First-principles data

gas-phase dissociation GaMe2(NEtMe) → GaMe2 + NEtMe | ωB97M-V//ωB97X-D3(BJ) (remark: not checked against measurements) | BDE at 0 K 3.37 eV
amorphous multicomponent oxide with In, Ga and Zn cations in a mole ratio of 1:3:2, O atom (bonded to 2 Ga and 1 Zn; 3.07 Å from the defect) at an O vacancy holding one H (charge -1; as H on metal; the missing O was bonded to 2 Ga and 1 Zn; nearest metals Zn at 1.9 Å, Ga at 2.0 Å, Ga at 2.7 Å, Ga at 3.2 Å and In at 3.4 Å) | r2SCAN meta-GGA (remark: not checked against measurements; a learned potential made the glass; metals trap two of the electrons, and in HSE06 such forms are almost never as stable as charge +1; without the cell's charged background, about 0.2 eV higher per unit of positive charge; with the core hole its sign may differ) | O 1s BE shift (initial state only) vs. mean O BE of the defect-free film 0.11 eV | change in the atom's initial-state O 1s binding energy on introducing the defect -0.03 eV
amorphous InGaZnO4, In atom (bonded to 5 O; 3.93 Å from the defect) at an O vacancy (charge 0; the missing O was bonded to 1 In, 1 Ga and 2 Zn; nearest metals In at 1.7 Å, Ga at 1.7 Å, Zn at 2.4 Å, Zn at 2.8 Å and In at 3.6 Å) | HSE06 on r2SCAN geometries (remark: such values missed their lab check, which had only other elements; a learned potential made the glass; the sign means little, as η is near 1) | C_Q(¹¹⁵In) 171 MHz
gas-phase ion-pair process e⁻ + B(OH)₃ → B(OH)₂⁺ + OH⁻ + e⁻ | ωB97M-V//ωB97X-D3(BJ) (remark: not checked against measurements) | thermodynamic threshold energy at 0 K 11.26 eV